{"compound": "W3MoCrN5", "space_group": "P3m1", "system": "tungsten-site tantalum (site 2 of 3), 1 in 12", "method": "r²SCAN", "DOS within ~0.4 eV of EF [states/eV per atom]": 0.620}
{"compound": "Cs3RbK2Sb2", "space_group": "P3m1", "system": "(11-20) surface plane, 9.2 Å film", "method": "HSE", "remark": "doubtful: it includes the strain energy of another functional's geometry", "surface energy [J m-2]": 0.2}
{"compound": "ZnIn2Se4", "space_group": "P-42m", "system": "neutral zinc vacancy, 28-atom cell, from the pure elements", "method": "r²SCAN", "formation energy E_f [eV]": 3.4}
{"compound": "Ra2AsI", "space_group": "R-3m", "system": "neutral I interstitial, 28-atom cell", "method": "GGA-PBEsol", "calculated largest Eg near the Fermi energy [eV]": 0.993, "calculated energy gap between occupied and unoccupied states [eV]": 0.236}
{"compound": "Ca3InO", "space_group": "Pm-3m", "system": "calcium-site hafnium, 1 in 21", "method": "r²SCAN", "DOS within ~0.4 eV of EF [states/eV per atom]": 0.451}
{"compound": "Y2RhSi2", "space_group": "P4/mbm", "system": "(100) surface plane, 13.0 Å film", "method": "GGA-PBEsol", "electron work function [eV]": 3.4}
{"compound": "SrCa3Sn4O12", "space_group": "Pm", "system": "Al substituting for Sn (site 2 of 2), 1 in 8", "method": "r²SCAN", "net spin magnetisation per cell [Bohr magnetons]": 1, "largest local spin magnetic moment μ_spin [Bohr magnetons]": 0.406}
{"compound": "La2Ni3", "space_group": "Cmce", "system": "(110) surface, 4.4 Å film", "method": "GGA-PBEsol", "DOS within ~0.2 eV of EF [states/eV per atom]": 0.987}
{"compound": "BaRu2O8", "space_group": "C2/m", "system": "(110) surface plane, 4.7 Å film", "method": "PBEsol+DMFT", "maximum PM-phase persistent d-shell moment [Bohr magnetons]": 0.552, "largest instantaneous d-electron local moment [Bohr magnetons]": 1.720, "effective mass enhancement": 1.465}
{"compound": "FeRh2Al8", "system": "slab model of the (001) surface, about 11 Å thick (on the ordered crystal's own axes), with Ga for the outermost Al", "method": "r²SCAN", "calculated Eg [eV]": 0.0}
{"compound": "GeSi5", "space_group": "P2/c", "system": "(001) surface plane, 4.1 Å film, hydrogen-capped", "method": "GGA-PBEsol", "z_max − z_min of the non-H nuclei in the slab [angstrom]": 2.575, "smallest separation between two non-hydrogen atoms [angstrom]": 2.333}
{"compound": "La2IrAu3Al4", "space_group": "C222", "system": "gold-site gallium (4-fold site), 1 in 9", "method": "r²SCAN", "remark": "doubtful: the average over energy may be far from the value at the Fermi level itself, and can even change the other way", "DOS within ~0.4 eV of EF [states/eV per atom]": 0.520}
{"compound": "Ni3Sn", "space_group": "P63/mmc", "system": "tin-site cobalt, 1 in 6", "method": "HSE", "remark": "doubtful: it includes the strain energy of another functional's geometry", "substitutional energy [eV]": -0.3}
{"compound": "Ir3Ni", "space_group": "P-6m2", "system": "neutral antisite nickel on the iridium sublattice (next to 12 Ir), 36-atom cell", "method": "r²SCAN", "average outward breathing displacement of the defect's nearest neighbours [angstrom]": -0.018, "maximum displacement of a host atom from its unrelaxed position [angstrom]": 0.022}
{"compound": "isoferroplatinum (FePt3)", "system": "iron-site magnesium, 1 in 8", "method": "r²SCAN", "remark": "not the ground state", "substitutional energy [eV]": -1.6}
{"compound": "AgCu6", "space_group": "R-3", "system": "(11-20) surface plane, 3.4 Å film", "method": "r²SCAN", "calculated Eg [eV]": 0.0}
{"compound": "Cr2RhN", "space_group": "R3m", "method": "GGA-PBEsol", "stiffness matrix element C13 [GPa]": 217.0, "stiffness matrix element C33 [GPa]": 552.1, "stiffness matrix element C44 [GPa]": 132.8, "ν (Hill average)": 0.290, "longitudinal wave velocity of the polycrystalline aggregate [km/s]": 7.517, "speed of sound (shear waves, polycrystal) [km/s]": 4.089}
{"compound": "SrIn2P2", "space_group": "R-3m", "system": "(11-20) surface plane, 8.2 Å film", "method": "r²SCAN", "E_vac − E_VBM [eV]": 3.7}
{"compound": "Ba4Sr2Ca3", "space_group": "C2/m", "method": "r²SCAN", "V/N [Å^3/atom]": 56}
{"compound": "Ta2NbMoB4", "space_group": "Amm2", "method": "PBEsol+SOC", "DOS within ~0.4 eV of EF [states/eV per atom]": 0.316}
{"compound": "Mg3Zr2", "space_group": "R-3m", "method": "HSE", "DOS within ~0.2 eV of EF [states/eV per atom]": 0.437}
{"compound": "ordered SnS1.5Te0.5", "space_group": "P1", "system": "tellurium-site selenium (site 1 of 2), 1 in 4", "method": "r²SCAN", "remark": "doubtful: it includes the strain energy of another functional's geometry", "substitutional energy [eV]": -0.6}
{"compound": "La8SbP3Te4", "space_group": "R-3m", "method": "GGA-PBEsol", "DOS within ~0.4 eV of EF [states/eV per atom]": 0.424}
{"compound": "V8SO15", "space_group": "Imm2", "method": "OFR2", "DOS within ~0.4 eV of EF [states/eV per atom]": 0.451, "spin polarization near EF [%]": 92.33, "largest local spin magnetic moment μ_spin [Bohr magnetons]": 1.194}
{"compound": "Ga4AlN2As3", "space_group": "R3m", "system": "(11-20) surface plane, 3.7 Å film", "method": "HISS", "E_vac − E_VBM [eV]": 6.2}
{"compound": "Ti2FeIn", "system": "slab model of the (110) surface, about 8 Å thick (on the ordered crystal's own axes), with Al for the outermost In", "method": "r²SCAN", "electron work function [eV]": 4.4}
{"compound": "SrInP", "space_group": "P4/nmm", "system": "(100) surface, 10.7 Å film", "method": "HSE", "remark": "doubtful", "electron work function [eV]": 3.6}
{"compound": "CaY2As2", "space_group": "P4/mbm", "system": "(101) surface plane, 10.5 Å film", "method": "HSE", "remark": "doubtful: the gap is so narrow that the bands may be crossed or inverted", "calculated Eg [eV]": 0.1}
{"compound": "Ba2HfOS3", "space_group": "Immm", "system": "sulfur-site phosphorus (next to 1 Hf), 1 in 15", "method": "HISS", "calculated largest Eg near the Fermi energy [eV]": 2.040, "calculated energy gap between occupied and unoccupied states [eV]": 2.040, "net spin magnetisation per cell [Bohr magnetons]": 1, "largest local spin magnetic moment μ_spin [Bohr magnetons]": 0.569}
{"compound": "CaAg2SnS4", "space_group": "I-42m", "system": "N substituting for S, 1 in 16", "method": "LDA", "remark": "doubtful: the moment doesn't fit the electron count, so bands are partly filled on this k-mesh", "calculated largest Eg near the Fermi energy [eV]": 0.657, "calculated energy gap between occupied and unoccupied states [eV]": 0.000}
{"compound": "Ag2AlF5", "space_group": "Immm", "method": "GGA-PBEsol", "shear modulus (VRH average) [GPa]": 20.87, "VRH Young's modulus [GPa]": 57.20, "ν (Hill average)": 0.370, "longitudinal wave velocity of the polycrystalline aggregate [km/s]": 4.304, "speed of sound (shear waves, polycrystal) [km/s]": 1.954}
{"compound": "MgIn2Y3Zn3", "space_group": "Amm2", "method": "r²SCAN", "average distance from In to its 12 nearest neighbors [angstrom]": 3.148}